WSi2 (I4/mmm), Ga_i diffusion / DFT-r2SCAN / magnetic moment of Ga (at the transition state) 0 μB / relaxation volume (at the transition state) 22.3 Å³ / shortest Ga-Si distance (at the transition state) 2.23 Å / shortest Ga-W distance (at the transition state) 2.47 Å